HfCl4 adsorbed on Cl-terminated Si(111), with one Cl on each top Si atom, non-dissociative adsorption, θ = 0.87 nm⁻² by r²SCAN+rVV10 => shortest nonbonded distance from adsorbate Hf to surface Cl 4.36 Å, largest change in Hf-Cl bond length on adsorption 0.003 Å